First-principles data

With MACE-MPA-0 (machine-learned potential), we obtain for HfTi3CN3 [P4mm] a second-order elastic constant C44 of 151.6 GPa, a ν_H of 0.235, a polycrystalline P-wave velocity of 8.140 km/s, an aggregate shear-wave velocity V_S of 4.792 km/s and a θ_D from the mean sound velocity of 724.9 K. Calculations on CuCrTe4 [P2/m] (biaxially strained by +1.5% in the (100) plane) with r²SCAN yield a net spin moment of 0.49 μB/atom. With r²SCAN, we obtain for Al2InMgSr [Imm2] a density of states within about 0.2 eV of the Fermi energy of 0.245 states/eV per atom, a ħω_p (directional average) of 4.188 eV and a mean ρ_0 × λ over crystal directions of 24.12 10⁻¹⁶ Ω m². Calculations on SnInAgMg [Cm] with r²SCAN yield a volume per atom of 24.1 Å3/atom.